First-principles data

## Sr3Mn2VO9 (strontium manganese vanadium oxide) in P2/c, monoclinic
r2SCAN+U results
3d orbital population per Mn atom (occupied states): 4.8
DOS-weighted average of E − E_VBM over occupied Mn 3d states: -4.23 eV
3d orbital population per V atom (occupied states): 2.9
DOS-weighted average of E − E_VBM over occupied V 3d states: -4.82 eV
2p orbital population per O atom (occupied states): 5.1
DOS-weighted average of E − E_VBM over occupied O 2p states: -3.20 eV

## MgSe2O7 in P-1, triclinic
DFT-r2SCAN results
4p orbital population per Se atom (occupied states): 1.4
DOS-weighted average of E − E_VBM over occupied Se 4p states: -5.25 eV
2p orbital population per O atom (occupied states): 4.9
DOS-weighted average of E − E_VBM over occupied O 2p states: -2.14 eV

## MnAl2Ge in Cmcm
DFT-r2SCAN results
3d orbital population per Mn atom (occupied states): 6.1
centroid of the occupied Mn 3d PDOS (E_F = 0): -2.12 eV
3p orbital population per Al atom (occupied states): 2.1
centroid of the occupied Al 3p PDOS (E_F = 0): -4.49 eV
4s orbital population per Ge atom (occupied states): 1.3
centroid of the occupied Ge 4s PDOS (E_F = 0): -9.21 eV

## intermetallic LaIr2In7 in I4/mmm, tetragonal
DFT-r2SCAN results
5s orbital population per In atom (occupied states): 1.1
centroid of the occupied In 5s PDOS (E_F = 0): -5.53 eV
5p orbital population per In atom (occupied states): 1.9
centroid of the occupied In 5p PDOS (E_F = 0): -3.06 eV